DFT results

H trapped at a vacancy of Rh in RhAl in Pm-3m (H next to 1 Rh and 4 Al, including the vacancy's formation, H taken from H2 gas, removed Rh referred to the pure element) was studied in PBEsol on rescaled r2SCAN geometries (remark: not checked against measurements), where its solution energy (without zero-point energy) equals 2.25 eV and its solution energy (with zero-point energy from r2SCAN) equals 2.31 eV.